amorphous In-Ga-Zn oxide (In:Ga:Zn = 1:1:2), Ga atom (bonded to 4 O at 1.81 to 1.91 Å), defect-free, quenched sample 1 by HSE06 on r2SCAN geometries (remark: such values missed their lab check; a learned potential made the glass) => ⁷¹Ga quadrupole coupling C_Q (eQV_zz/h) -18.2 MHz
amorphous In-Zn-O with In:Zn = 1:3, O atom (bonded to 1 In and 3 Zn; to 1 In and 4 Zn without the defect; 2.94 Å from the defect) at interstitial H (charge +1; as a hydroxyl; nearest metals Zn at 2.5 Å, In at 2.6 Å, Zn at 2.6 Å, Zn at 2.6 Å and Zn at 2.6 Å) by LAK on r2SCAN geometries (remark: such values missed their lab check; a learned potential made the glass) => ¹⁷O quadrupolar coupling constant C_Q 3.65 MHz